{"formula": "SnCu2BaTe4", "sg": "Ama2", "xc": "r2SCAN+rVV10", "formation energy per atom [eV atom⁻¹]": -0.63}
{"formula": "Lu2ZrF10", "sg": "P21", "xc": "r2SCAN", "formation energy per atom [eV atom⁻¹]": -4.21}
{"formula": "LaLiOI2", "sg": "P4/nmm", "xc": "r2SCAN+D4", "formation energy per atom [eV atom⁻¹]": -2.38}
{"formula": "Na2PtIn", "sg": "F-43m", "xc": "r2SCAN", "formation energy per atom [eV atom⁻¹]": -0.31}
{"formula": "BeCaB", "sg": "P-6m2", "xc": "r2SCAN+rVV10", "formation energy per atom [eV atom⁻¹]": 0.19}
{"formula": "YLiCs2F6", "sg": "Fm-3m", "xc": "HSE06", "formation energy per atom [eV atom⁻¹]": -3.45}
{"formula": "Ga3Mg5", "sg": "C2/m", "xc": "r2SCAN", "formation energy per atom [eV atom⁻¹]": -0.13}
{"formula": "RhAgS2", "sg": "P-31m", "xc": "r2SCAN", "formation energy per atom [eV atom⁻¹]": -0.43}
{"formula": "CuLa2Si3", "sg": "P-6m2", "xc": "r2SCAN", "formation energy per atom [eV atom⁻¹]": -0.71}
{"formula": "ZnRuAc2", "sg": "Amm2", "xc": "PBEsol", "formation energy per atom [eV atom⁻¹]": -0.13}
{"formula": "Ba3GeTe", "sg": "Pnma", "xc": "r2SCAN", "formation energy per atom [eV atom⁻¹]": -1.12}
{"formula": "RbH2I2Br", "sg": "Imm2", "xc": "r2SCAN+rVV10", "formation energy per atom [eV atom⁻¹]": -0.60}
{"formula": "Pb3V4O13", "sg": "P3", "xc": "r2SCAN", "formation energy per atom [eV atom⁻¹]": -2.20}
{"formula": "Ta2InS4", "sg": "Imm2", "xc": "r2SCAN", "formation energy per atom [eV atom⁻¹]": -1.11}
{"formula": "LuTiNbO6", "sg": "P1", "xc": "HSE06", "formation energy per atom [eV atom⁻¹]": -3.11}
{"formula": "LiSi8", "sg": "R3m", "xc": "r2SCAN", "formation energy per atom [eV atom⁻¹]": 0.07}
{"formula": "NbVO5", "sg": "Cc", "xc": "r2SCAN", "formation energy per atom [eV atom⁻¹]": -2.70}
{"formula": "CdCsSb", "sg": "P-6m2", "xc": "r2SCAN+rVV10", "formation energy per atom [eV atom⁻¹]": -0.51}
{"formula": "CdRh2Te", "sg": "Fm-3m", "xc": "r2SCAN", "formation energy per atom [eV atom⁻¹]": -0.03}
{"formula": "AgSr2PI2", "sg": "P-3m1", "xc": "r2SCAN+rVV10", "formation energy per atom [eV atom⁻¹]": -1.39}
{"formula": "SnBrF", "sg": "P4/nmm", "xc": "r2SCAN", "formation energy per atom [eV atom⁻¹]": -1.58}
{"formula": "SnBi2Te2", "sg": "I4/mmm", "xc": "r2SCAN", "formation energy per atom [eV atom⁻¹]": -0.09}
{"formula": "TlBH4 (thallous borohydride)", "sg": "P4/nmm", "xc": "r2SCAN", "formation energy per atom [eV atom⁻¹]": -0.08}
{"formula": "SnNiBaNa", "sg": "Cmcm", "xc": "r2SCAN", "formation energy per atom [eV atom⁻¹]": -0.28}
{"formula": "Ba3Ge2O4Te3", "sg": "R3m", "xc": "r2SCAN", "formation energy per atom [eV atom⁻¹]": -1.89}
{"formula": "AgScS2", "sg": "R-3m", "xc": "r2SCAN", "formation energy per atom [eV atom⁻¹]": -1.40}
{"formula": "SrCuSi", "sg": "P213", "xc": "r2SCAN", "formation energy per atom [eV atom⁻¹]": -0.37}
{"formula": "AlNiSi2", "sg": "R-3m", "xc": "r2SCAN+rVV10", "formation energy per atom [eV atom⁻¹]": -0.38}
{"formula": "Na4Zr2Ge3O12", "sg": "R-3c", "xc": "r2SCAN", "formation energy per atom [eV atom⁻¹]": -2.44}
{"formula": "BaTa2O6 (barium metatantalate)", "sg": "P-31m", "xc": "r2SCAN", "formation energy per atom [eV atom⁻¹]": -3.27}
{"formula": "ZrCuKS3", "sg": "Cmcm", "xc": "r2SCAN+rVV10", "formation energy per atom [eV atom⁻¹]": -1.50}
{"formula": "ThTe3 (thorium tritelluride)", "sg": "Cmcm", "xc": "r2SCAN+rVV10", "formation energy per atom [eV atom⁻¹]": -1.10}